DFT results

r2SCAN+rVV10 gives TiVSe4 (P2/m) a net magnetic moment of 0.2 μB per atom.
DFT (r2SCAN) gives Ti5In2Bi (I4/mmm) a net magnetic moment of 0.0 μB per atom.
DFT (r2SCAN) predicts that Ti2Nb (P21/m) has a net magnetic moment of 0.1 μB per atom.
DFT (r2SCAN) gives CrCo7 (Fm-3m) a net magnetic moment of 1.1 μB per atom.
r2SCAN+rVV10 predicts that MnSnS3 (Pnma) has a net magnetic moment of 0.6 μB per atom.
r2SCAN+U+rVV10 gives CdMnIn2Cl6 (R-3) a net magnetic moment of 0.0 μB per atom.
DFT (r2SCAN) predicts that BaSr3Cu8(BO3)8 (P222) has a net magnetic moment of 0.0 μB per atom.
DFT (r2SCAN) predicts that ScCo3Si2 (C2/m) has a net magnetic moment of 0.1 μB per atom.
r2SCAN+U gives CsCeMnO3 (Cmcm) a net magnetic moment of 0.0 μB per atom.
DFT (r2SCAN) gives Zr3AuC2 (P63/mmc) a net magnetic moment of 0.1 μB per atom.
r2SCAN+U+rVV10 gives TlMnSbI6 (P312) a net magnetic moment of 0.0 μB per atom.
DFT (r2SCAN) gives Tl2MnHf2S6 (C2/m) a net magnetic moment of 0.0 μB per atom.